compound; space group; case; method; remark; result
Co2NiCuAl4; Amm2; -; r2SCAN; -; "lattice constant a 4.081 Å; lattice constant b 5.623 Å; lattice constant c 8.210 Å"
Ti3Ni4; R-3; Rh substituting for Ni (14-fold site), 1 in 16; r2SCAN; -; "lattice constant a 11.16 Å; lattice constant c 5.039 Å; mean distance from the doped site to its 14 nearest neighbours 2.764 Å; change in volume per atom 0.691 %"
B20 ruthenium monosilicide; -; Te_Si center, on 1 of 16 sublattice sites; r2SCAN; -; "lattice constant a 4.746 Å; mean distance from the doped site to its 13 nearest neighbours 2.822 Å; change in volume per atom 2.611 %"
K₂HgGeI₆; R3; -; r2SCAN; -; "lattice constant a 8.307 Å; lattice constant c 23.20 Å"
V₂AlF₉; P3̄m1; Mn_V center, on 1 of 6 sublattice sites; r2SCAN; -; "lattice constant a 5.347 Å; lattice constant c 6.557 Å; mean distance from the doped site to its 6 nearest neighbours 2.029 Å; change in volume per atom 0.426 %"
Ti₅MoCu₂; I4/mmm; -; r2SCAN; -; "lattice constant a 4.462 Å; lattice constant c 12.29 Å"
CrFe₂Rh₃; Cmmm; -; PBEsol; doubtful; "lattice constant a 3.740 Å; lattice constant b 11.22 Å; lattice constant c 7.175 Å; density 10.42 g/cm³; mean distance to the nearest neighbour 2.553 Å; shortest distance between two atoms 2.530 Å"
V₄Au₂CN; P3̄m1; -; r2SCAN; -; "lattice constant a 2.934 Å; lattice constant c 13.17 Å"
Ba₂Au₄AgZn₃; C222; Al_Zn center (4-fold site), on 1 of 9 sublattice sites; PBEsol; -; "lattice constant a 6.545 Å; lattice constant b 6.629 Å; lattice constant c 10.32 Å; mean distance from the doped site to its 4 nearest neighbours 2.649 Å; change in volume per atom 0.067 %"
Ti₂RhGa₃; P6₃/mmc; Ge_Ga center (11-fold site), on 1 of 18 sublattice sites; r2SCAN; -; "lattice constant a 4.309 Å; lattice constant c 11.37 Å; mean distance from the doped site to its 11 nearest neighbours 2.774 Å; change in volume per atom 0.035 %"
rock-salt indium monotelluride; -; Bi_In center, on 1 of 16 sublattice sites; r2SCAN; -; "lattice constant a 6.255 Å; mean distance from the doped site to its 6 nearest neighbours 3.159 Å; change in volume per atom 1.298 %"
kesterite-type copper zinc germanium sulfide; -; Ni_Cu center (site 2 of 2), doped with 25% nickel; HSE06; -; "lattice constant a 5.389 Å; lattice constant c 10.41 Å; mean distance from the doped site to its 4 nearest neighbours 2.318 Å; change in volume per atom -0.189 %"
Mg₂Zr₂Ti; I4/mmm; -; r2SCAN; -; "lattice constant a 3.044 Å; lattice constant c 23.46 Å"
NiAg2Cu5; Pmmm; -; r2SCAN; -; "lattice constant a 2.681 Å; lattice constant b 5.306 Å; lattice constant c 7.214 Å"
Li₂SrAsH; Cmcm; -; PBEsol; -; "lattice constant a 4.208 Å; lattice constant b 11.05 Å; lattice constant c 7.215 Å; density 3.514 g/cm³; mean distance to the nearest neighbour 2.216 Å; mean distance from As to its 6 nearest neighbours 2.577 Å"
scandium aluminate perovskite; -; Lu_Sc center, doped with 12.5% lutetium; HSE06; -; "lattice constant a 5.230 Å; lattice constant b 7.220 Å; lattice constant c 4.947 Å; mean distance from the doped site to its 8 nearest neighbours 2.322 Å; change in volume per atom 0.993 %"
Ru₄Ir; P6̄m2; Co_Ru center (site 4 of 5), doped with 4.17% cobalt; r2SCAN; -; "lattice constant a 2.706 Å; lattice constant c 21.44 Å; mean distance from the doped site to its 12 nearest neighbours 2.651 Å; change in volume per atom -0.786 %"
Mg3RhPt2In3; P31m; -; PBEsol; -; "lattice constant a 7.682 Å; lattice constant c 3.154 Å"
ScCuZrSe4; Imma; -; r2SCAN; -; "lattice constant a 7.717 Å; lattice constant b 7.732 Å; lattice constant c 10.93 Å"
BeZn₃S₄; I4̄2m; -; r2SCAN; -; "lattice constant a 5.262 Å; lattice constant c 10.48 Å"
Ge5Si; P21; Al substituting for Ge (site 2 of 5), 1 in 20; r2SCAN; -; "lattice constant a 3.954 Å; lattice constant b 6.589 Å; lattice constant c 10.51 Å; mean distance from the doped site to its 4 nearest neighbours 2.444 Å; change in volume per atom 0.525 %"
Rb₂CoS₂; Ibam; -; PBEsol; not the ground state; "lattice constant a 6.944 Å; lattice constant b 13.00 Å; lattice constant c 5.909 Å"
Hf₄ZrS₆Se₄; P3m1; -; r²SCAN+D3(BJ); -; "lattice constant a 3.686 Å; lattice constant c 30.03 Å"
Hf₂Zr₃C₂N₃; Cm; -; r2SCAN; -; "lattice constant a 5.651 Å; lattice constant b 3.263 Å; lattice constant c 13.46 Å"
silver aluminate; P6₃/mmc; Nb_Al center, on 1 of 8 sublattice sites; r2SCAN; -; "lattice constant a 2.910 Å; lattice constant c 12.58 Å; mean distance from the doped site to its 6 nearest neighbours 2.073 Å; change in volume per atom 4.765 %"
chalcopyrite cadmium silicon arsenide; -; Fe_Cd center, on 1 of 8 sublattice sites; r2SCAN; -; "lattice constant a 5.890 Å; lattice constant c 10.90 Å; mean distance from the doped site to its 4 nearest neighbours 2.498 Å; change in volume per atom -1.381 %"
BaLaNO; R3m; -; r2SCAN; -; "lattice constant a 3.808 Å; lattice constant c 19.06 Å"
MnCo₂InN; P2/m; -; r2SCAN; not the ground state; "lattice constant a 3.887 Å; lattice constant b 3.885 Å; lattice constant c 3.905 Å"
NiV₂S₄; C2/m; -; PBEsol; -; "lattice constant a 11.94 Å; lattice constant b 3.174 Å; lattice constant c 5.756 Å; density 4.882 g/cm³; mean distance to the nearest neighbour 2.296 Å; β of the conventional cell 115.7 °"
Pt7Sn; Fm-3m; Ir substituting for Pt (next to 12 Pt), 1 in 28; r2SCAN; -; "lattice constant a 7.960 Å; mean distance from the doped site to its 12 nearest neighbours 2.793 Å; change in volume per atom -0.251 %"
AgCu₃; R3̄m; Li_Ag center, doped with 12.5% lithium; r2SCAN; -; "lattice constant a 2.648 Å; lattice constant c 50.99 Å; mean distance from the doped site to its 12 nearest neighbours 2.737 Å; change in volume per atom -1.391 %"
Ni₂AuSn₂; P3m1; -; r2SCAN; -; "lattice constant a 4.287 Å; lattice constant c 5.310 Å"